Calculations on monoclinic Mo2Te3Se (No. 6) with r²SCAN+rVV10 yield a C46 of -5.9 GPa.